Calculations on Mn2Co2Al7 (C2/m) with r2SCAN yield a modulus of elasticity in shear of 84 GPa and a tensile modulus of 205 GPa.
With r2SCAN, we obtain for PbCdTeO6 (P321) an E$_{form}$ of -1.16 eV/atom.
With r²SCANh, we obtain for triclinic Sr$_{23}$LaBiTe$_7$O$_{48}$ (P-1) a total magnetic moment per atom of 0.00 μB per atom.
With r2SCAN, we obtain for tetragonal Nb$_{10}$NiSi$_5$ (I422) a mean E$_{vac}$ for a set of vacancies of 2.80 eV.
With BEEF-vdW against the same mixture, we obtain for orthorhombic ZrAsP (Pnma) (compare: mixture) a formation energy from competing phases (BEEF-vdW) of 56 meV/atom.
With G0W0 with spin-orbit coupling, we obtain for trigonal CaPbCdF$_6$ (P-3m1) a theoretical E$_g$ of 5.90 eV.
With HSE06, we obtain for orthorhombic ZnBeTe$_2$ (Pna2$_1$) a volume per atom of 25.4 Å³/atom.
With r2SCAN, we obtain for the (310) surface of orthorhombic In$_2$GaN$_3$ (Cmc2$_1$) an E$_{surf}$ of 1.55 J m-2.
Calculations on Fe6Co5Si (Imm2) with r2SCAN yield a highest magnetic moment on any atom of 3.06 Bohr magnetons, a magnetic polarization J of 2.14 T, a modulus of the electron spin polarization P(E$_F$) of 61 % and a ferromagnetic stabilization energy relative to the lowest competing magnetic order of 185 meV per magnetic atom.
With HSEsol, we obtain for monoclinic Mg$_{12}$Cd$_5$GaSe$_6$S$_{12}$ (Cm) an E$_{form}$ of -1.24 eV/atom.
Calculations on the (101) surface of CoAs (Pnma) with r2SCAN yield an E$_{surf}$ of 1.07 J m-2.
Calculations on hexagonal YNi$_4$Zn (P-6m2) with r2SCAN (remark: the magnetic order is undecided) yield a total magnetic moment per atom of 0.04 μB per atom.
Calculations on orthorhombic rhodium aluminide (RhAl) (Pnma) with r2SCAN yield an rms Fermi velocity of 6.45 10⁵ m/s, a plasma frequency ω$_p$ along a of 4.63 eV, an intraband plasma frequency for b-axis polarisation of 5.90 eV and a plasma frequency for light polarized along c of 4.97 eV.
Calculations on the (101) surface of ScAsS (P4/nmm) with r2SCAN yield an E$_{surf}$ of 0.55 J m-2.
With HSE06, we obtain for Ga(OH)2F (P21/c) an E$_{form}$ of -1.71 eV/atom.
With r2SCAN, we obtain for hexagonal MnSn (P6/mmm) a total magnetic moment per atom of 0.00 μB per atom.